Computed values

Within LDA, GeSb₂S₂Te₂ [R3m] (+1% biaxial strain in the (0001) plane) is found to have a mean electron effective mass of 0.15 electron masses.
MgZn₅Te₆ [Cm] was studied in PBE, where its mean electron effective mass equals 0.09 electron masses.
Within PBEsol, ZrSiO₄ [P2] (on the lattice of TiSiO4) is found to have a mean electron effective mass of 0.84 electron masses.
NaLiNb₂O₆ [R3] (at 3 GPa) was studied in PBE, where its mean electron effective mass equals 1.29 electron masses.
SrSc₂B₂O₇ [R32] was studied in r2SCAN+rVV10, where its mean electron effective mass equals 0.61 electron masses.
Within PBEsol, Li₂CdSnS₄ [I-42m] is found to have a mean electron effective mass of 0.24 electron masses.
NaBr [Fm-3m] (on the lattice of NaCl) was studied in PBEsol+SOC, where its mean electron effective mass equals 0.29 electron masses.
Within GFN1-xTB (tight binding), AlB₅P₆ [Cm] is found to have a mean electron effective mass of 0.47 electron masses.
LaYNb₂O₈ [C2] was studied in optB88-vdW (remark: doubtful), where its mean electron effective mass equals 1.42 electron masses.
Within LDA, Mg₂Zn₃O₅ [Imm2] (+1% biaxial strain in the (001) plane, other dimensions held) is found to have a mean electron effective mass of 0.24 electron masses.
Within r2SCAN, cubic double perovskite Sr₂NiWO₆ (remark: doubtful) is found to have a mean electron effective mass of 0.81 electron masses.
Na₃WN₃ [Cc] (+1% biaxial strain in the (010) plane) was studied in PBEsol, where its mean electron effective mass equals 0.76 electron masses.
Within PBE, YTlO3 [R32] is found to have a mean electron effective mass of 0.26 electron masses.
Within PBE, a 2D sheet of Hf₂ZrSe₆ (+3% biaxial strain in its plane) is found to have a mean electron effective mass of 0.39 electron masses.
Within LDA, MgZn2S3 [Cc] is found to have a mean electron effective mass of 0.20 electron masses.
Within r2SCAN+rVV10, Al3InGaN5 [R3m] is found to have a mean electron effective mass of 0.37 electron masses.